We ran r2SCAN+rVV10 on a two-dimensional (2D) nanosheet of matlockite-type PbFI (1-layer) and found that its IP is 6.9 eV.
When the (010) face of Ag2HgGeSe3Te in Cm (8.4 Å thick layer) is calculated with PBEsol, the IP is 5.6 eV.
When the (11-20) face of ScInS2 in P63/mmc (7.3 Å thick layer) is calculated with r2SCAN, the IP is 4.6 eV.
We ran r2SCAN+SOC on the (100) face of Li2SrSnSe4 in I-42m (7.0 Å thick layer) and found that its IP is 6.5 eV.